At the r2SCAN level, ordered CsSnBr1.5ClI0.5 (Amm2, #38) shows a volume of 39.7 Å³ per atom.
According to LDA, Cu3Au-type CdPt3 (ε_biax = -0.8% in the (001) plane) (remark: without LO-TO splitting) has a highest zone-center phonon frequency of 206 cm⁻¹.
At the PET-OMAD-S (machine-learned potential) level, LaAuAl5 (P4/mmm) shows a volume of 19.5 Å³ per atom.
According to HSE03, L10 AlMn (ε_biax = -0.8% in the (110) plane) (remark: doubtful) has a volume of 15.1 Å³ per atom.
At the PET-OMat-S (machine-learned potential) level, RuTa5 (C2/m, #12) shows a shear modulus (Hill average) of 70.66 GPa, a Young's modulus (Hill average) of 190.8 GPa, a Poisson's ratio (Hill average) of 0.350, a longitudinal speed of sound in a polycrystal of 4.380 km/s, a transverse speed of sound in a polycrystal of 2.103 km/s and an elastic Debye temperature of 271.5 K.
At the TPSS level, Be5Zn (F-43m) shows a volume of 9.0 Å³ per atom.
According to MACE-MPA-0 (machine-learned potential), NaLi4NBr2 (R-3m) has a volume of 16.7 Å³ per atom.
According to PBEsol, Zn3BeSeTe2S (Pmm2, #25) has a longitudinal speed of sound in a polycrystal of 4.445 km/s, a transverse speed of sound in a polycrystal of 2.436 km/s and an elastic Debye temperature of 285.4 K.